{"compound": "Ti2Li3O5", "space_group": "Immm, No. 71", "method": "r2SCAN+U", "largest atomic moment [μB]": 0.30, "magnetisation [T]": 0.00, "size of the spin polarisation at Fermi level [%]": 0.00, "lead of parallel spins over the best other order [meV per magnetic atom]": -26}
{"compound": "osmium ditelluride", "space_group": "Pnma, No. 62", "method": "r²SCAN", "calculated least direct gap [eV]": 0.43}
{"compound": "Fe3Ni2", "space_group": "R-3m", "method": "r²SCAN", "shear modulus [GPa]": 60, "Young's modulus [GPa]": 163, "lab value": "Fe0.60Ni0.40 (alloy, Fm-3m): shear modulus 72 GPa (paramagnetic-state modulus)"}
{"compound": "Cs2Hg2ZnSiSe6", "space_group": "C2/c", "method": "HSE", "calculated band gap [eV]": 2.09}
{"compound": "weberite-type U2Ba2O7", "method": "r2SCAN+U", "remark": "the magnetic order is undecided", "net moment [μB/atom]": 0.00}
{"compound": "scheelite-type OsRbO4", "system": "u: 8.0, double counting: following, kelvin: 600", "method": "r2SCAN+DMFT at 600 K with U = 8 eV, paramagnetic", "paramagnet's largest lasting local moment along one axis by DMFT [μB]": 0.65}
{"compound": "BeZr2Sc2Y2B11", "space_group": "P-6m2, No. 187", "method": "r²SCAN", "volume [Å³/atom]": 11.1}
{"compound": "SrSiTeO6", "space_group": "P312, No. 149", "system": "(10-12)-oriented surface", "method": "r²SCAN", "remark": "may be polar", "surface energy [J/m2]": 1.12}
{"compound": "Sn2GaAgP4", "space_group": "I-4, No. 82", "system": "temperature: 300, grain: 50", "method": "Boltzmann equation in r2SCAN", "mean lattice thermal conductivity at 300 K by the Boltzmann equation in r2SCAN [W/(m K)]": 14.57, "lattice thermal conductivity in its worst direction at 300 K by the Boltzmann equation in r2SCAN [W/(m K)]": 13.96, "ratio of the best direction's lattice thermal conductivity to the worst's at 300 K by the Boltzmann equation in r2SCAN": 1.07, "mean width of the phonons, as a share of their frequency, at 300 K by the Boltzmann equation in r2SCAN [%]": 0.49, "share of the lattice thermal conductivity that is tunnelling between modes at 300 K by the Boltzmann equation in r2SCAN [%]": 0.37, "mean lattice thermal conductivity in r2SCAN at 300 K in grains of 50 nm [W/(m K)]": 3.8}
{"compound": "HfPr3Sb5", "space_group": "P63/mcm, No. 193", "method": "HSE", "remark": "4f levels left out", "calculated band gap [eV]": 0.00}
{"compound": "ordered BeSe0.8S0.2", "space_group": "I-4m2, No. 119", "system": "temperature: 300", "method": "Boltzmann equation in r2SCAN+rVV10", "mean lattice thermal conductivity in r2SCAN with dispersion forces at 300 K [W/(m K)]": 63.7, "lattice thermal conductivity in its worst direction at 300 K by the Boltzmann equation in r2SCAN [W/(m K)]": 39.62, "ratio of the best direction's lattice thermal conductivity to the worst's at 300 K by the Boltzmann equation in r2SCAN": 1.91, "mean width of the phonons, as a share of their frequency, at 300 K by the Boltzmann equation in r2SCAN [%]": 0.23, "share of the lattice thermal conductivity that is tunnelling between modes at 300 K by the Boltzmann equation in r2SCAN [%]": 0.26}
{"compound": "Be23CrO24", "space_group": "P3m1", "method": "r2SCAN+U", "density [g/cm³]": 3.13, "energy above competing phases [meV/atom]": 82}
{"compound": "WNiSe2Cl2", "space_group": "P3m1, No. 156", "method": "r2SCAN+rVV10", "density [g/cm³]": 6.46, "energy above competing phases [meV/atom]": 14, "cohesive energy [eV/atom]": 4.41}
{"compound": "Li6CuB4O10", "space_group": "P-1", "method": "r2SCAN+U", "energy of formation [eV/atom]": -2.41}
{"compound": "AlLaBa3GeO8", "space_group": "P21, No. 4", "method": "r²SCAN", "lattice thermal conductivity in r2SCAN at 300 K in the best direction [W/(m K)]": 1.14}
{"compound": "VTaCS2", "space_group": "Pnma, No. 62", "method": "r²SCAN", "volume [Å³/atom]": 15.6}